Calculated properties

(111) face of bare platinum, ordered monolayer of the phosphonic acid C11H23O3P (R-PO(OH)2 → RPO3H* + ½ H2, R = undec-10-enyl), molecules packed at 4.28 per nm², 2 to a cell; BEEF-vdW on rev-vdW-DF2 geometries (remark: not checked against measurements); ΔE_rxn per molecule (vs uncoated surface + gas, negative if favourable): -0.86 eV; substrate workfunction (WF) before SAM deposition: 5.92 eV
(111) face of bare copper, ordered monolayer of the carboxylic acid C8H8O2 (R-COOH → RCOO* + ½ H2, R = benzyl), molecules packed at 4.55 per nm², 2 to a cell; BEEF-vdW on rev-vdW-DF2 geometries (remark: not checked against measurements); ΔE_rxn per molecule (vs uncoated surface + gas, negative if favourable): -0.61 eV; substrate workfunction (WF) before SAM deposition: 4.99 eV
adsorbate-free AlN(10-10), ordered monolayer of the phosphonic acid C4H11O3P (R-PO(OH)2 → RPO3H* + H*, R = butyl, H* on a surface anion), molecules packed at 3.24 per nm², 1 to a cell; BEEF-vdW on rev-vdW-DF2 geometries (remark: not checked against measurements; protons moved, so the layer isn't quite the equation's product); ΔE_rxn per molecule (vs uncoated surface + gas, negative if favourable): -6.36 eV
uncoated rutile-phase GeO2(110), ordered monolayer of the sulfonic acid C18H38O3S (R-SO3H → RSO3* + H*, R = octadecyl, H* on a surface anion), molecules packed at 3.74 per nm², 2 to a cell; rev-vdW-DF2 (remark: not checked against measurements; sensitive to the slab's thickness); ΔE_rxn per molecule (vs uncoated surface + gas, negative if favourable): -3.35 eV; monolayer formation energy per unit area from the uncoated surface and the gas (negative if favourable): -12.5 eV/nm²
bare Al(111), ordered monolayer of the phosphonic acid C7H9O3P (R-PO(OH)2 → RPO3H* + ½ H2, R = benzyl), 3.63 molecules per nm², 1 per cell; BEEF-vdW on rev-vdW-DF2 geometries (remark: not checked against measurements; a thicker slab binds a little more weakly); ΔE_rxn per molecule (vs uncoated surface + gas, negative if favourable): -2.49 eV
uncoated rutile-phase SnO2(110), ordered monolayer of the amine C4H11N (R-NH2 → RNH2*, R = butyl), molecules packed at 3.11 per nm², 2 to a cell; optB88-vdW on rev-vdW-DF2 geometries (remark: not checked against measurements; sensitive to the slab's thickness); ΔE_rxn per molecule (vs uncoated surface + gas, negative if favourable): -2.23 eV
adsorbate-free RuAl(110), ordered monolayer of the thiol C12H26S (R-SH → RS* + ½ H2, R = dodecyl), molecules packed at 3.19 per nm², 2 to a cell; BEEF-vdW on rev-vdW-DF2 geometries (remark: not checked against measurements; r2SCAN+rVV10's magnetism here may be an artefact); ΔE_rxn per molecule (vs uncoated surface + gas, negative if favourable): -2.43 eV; substrate workfunction (WF) before SAM deposition: 4.91 eV
(110) face of bare tantalum, ordered monolayer of the carboxylic acid C3H6O2 (R-COOH → RCOO* + ½ H2, R = ethyl), molecules packed at 4.35 per nm², 1 to a cell; optB88-vdW on rev-vdW-DF2 geometries (remark: not checked against measurements; a carboxylate has bent over, and binds through its carbon too); ΔE_rxn per molecule (vs uncoated surface + gas, negative if favourable): -3.47 eV